Simulation summary

Task: estimate the rev-vdW-DF2 result for an ordered monolayer of the phosphonic acid C18H39O3P (R-PO(OH)2 → RPO3H* + H*, R = octadecyl, H* on a surface anion) on unpassivated (010) face of β-Ga₂O₃ (4.37 molecules/nm², 3 per cell) (remark: this kind of calculation missed its lab check; such tilts were far too large; protons moved, so the layer isn't quite the equation's product).
Answer: mean tilt of the tails from the surface normal 36.7 degrees

Q: What does rev-vdW-DF2 give for an ordered monolayer of the alkyne C6H10 (R-C≡CH → RCC* + ½ H2, R = butyl) on pristine (110) face of NiAl (3.46 molecules/nm², 2 per cell) (remark: this kind of calculation missed its lab check; such tilts were far too large)?
A: The mean tilt of the tails from the surface normal is 58 degrees.